Computed values

DFT-PBE predicts that KEuPt2As2 (space group P-3m1) has a net magnetic moment of 1.15 μB per atom.

r2SCAN+D3(BJ) predicts that In3Ga2AlSb6 (space group Cm) has a volume of 31.5 Å³ per atom.

DFT-PBE predicts that PtAu (space group P4/mmm) (-1% biaxial strain in the (110) plane) has a density of states within about 0.2 eV of the Fermi level of 0.839 states/eV per atom, a mean Fermi velocity of 4.737 10⁵ m/s, an energy relative to the unstrained cell of 1.049 meV/atom and a mean in-plane stress, positive in tension of -1.115 GPa.

DFT-PBE gives Li2CdSnGa2 (space group R3m) a volume of 22.1 Å³ per atom.

PET-OMat-S (machine-learned potential) gives Sr2ZrCrO6 (space group P4/mmm) an elastic constant C44 of 81.07 GPa.

GFN1-xTB (tight binding) predicts that ordered Ge0.25Si0.75 (space group P-4m2) has a volume of 22.6 Å³ per atom.

SevenNet-0 (machine-learned potential) gives orthorhombic ZnSiN2 (space group Pna21) ([010]–[001] shear strain: +2.25%) an energy relative to the unstrained cell of 1.708 meV/atom and a shear stress of 2.291 GPa.

DFT-PBE gives MnCoPdNi (space group Pmm2) (under biaxial strain of +2.25% in the (100) plane) a density of states within about 0.2 eV of the Fermi level of 0.768 states/eV per atom, a mean Fermi velocity of 3.018 10⁵ m/s, a spin polarisation near the Fermi level of -49.60 % and a largest spin moment on one atom of 3.438 μB.

DFT-PBEsol predicts that ordered Ge0.625Sn0.375 (space group Pmm2) has a volume of 27.1 Å³ per atom.

MACE-MPA-0 (machine-learned potential) predicts that GeZr3O8 (space group P-4m2) has a lowest optical phonon at the zone centre (negative if imaginary) of -136.4 cm⁻¹.

GFN1-xTB (tight binding) predicts that Ga2AlAs3 (space group Imm2) (-1.5% biaxial strain in the (001) plane) has a volume of 22.9 Å³ per atom.

DFT-PBE predicts that ZnHgSeTe (space group P3m1) has a bulk modulus of 43 GPa.

DFT-PBE gives Heusler MnCo2Sb a mean Fermi velocity of 5.149 10⁵ m/s and a largest spin moment on one atom of 3.366 μB.

DFT-PBEsol predicts that HfWO5 (space group Pmn21) has a mean electron effective mass of 0.67 electron masses.

DFT-PBEsol predicts that SnWO5 (space group Pmc21) has a mean electron effective mass of 1.28 electron masses.

DFT-PBEsol gives TaVSe5 (space group I4mm) (at p = 8 GPa) a density of 6.761 g/cm³, a mean distance to the nearest neighbour of 2.331 Å, a shortest distance from Ta to its first shell of neighbours of 2.406 Å, a longest distance from Ta to its first shell of neighbours of 2.538 Å and a change in volume of -39.11 %.